r²SCAN predicts that the silicon vacancy on the niobium/silicon-terminated (112̄0) face of C40-type NbSi₂ (bulk-terminated, minimum-surface-energy termination) (remark: this method missed its lab check on pure metals' adatoms; its lowest form is Si vacancy plus Si on Nb's site plus Nb on Si's site; a lower path may exist; this ideal face wouldn't be stable in equilibrium) has a migration barrier (across [001]) of 1.55 eV, an activation energy of diffusion, formation plus migration (across [001], stoichiometric crystal at 300 °C) of 2.73 eV and a migration barrier counted from the lowest metastable state on its path (across [001]) of 1.22 eV.